First-principles data

r²SCAN gives a (101) slab of RuCaSi3 in No. 107 a surface energy σ of 1.24 J m-2.